- ordered LiI$_{0.5}$Cl$_{0.5}$ (No. 123): PBE (remark: doubtful: it includes the strain energy of another functional's geometry) excess enthalpy over a mechanical mixture of Fm$\bar{3}$m LiCl and Fm$\bar{3}$m LiI 77.45 meV atom⁻¹